Simulation summary

clean (110) surface of molybdenum, Mo atom (bonded to 5 Cl, and to 2 Mo of the surface) of intact adsorbed MoCl5, at a coverage of 0.89/nm² by r2SCAN ΔSCF on r2SCAN+rVV10 geometries (remark: its lab check passed, but had no case like this; may be in another magnetic state; at best metastable, as a reacted form is lower; less sure for a transition metal in a compound) -> Mo 3d5/2 BE (vs. EF, one-point calibration to experiment) 227.97 eV, XPS chemical shift of Mo 3d5/2 from the substrate component 0.07 eV, initial-state term of ΔEB(Mo 3d5/2) relative to the substrate line 0.33 eV, Mo 3d5/2 core-level shift from the substrate line (final-state part only) -0.26 eV